{"compound": "triclinic aluminum vanadate (AlVO4)", "space_group": "P-1", "method": "DFT-r2SCAN", "energy given off in reacting with ice [eV per molecule]": 0.10, "mass that the first step takes up from ice [%]": 12.7}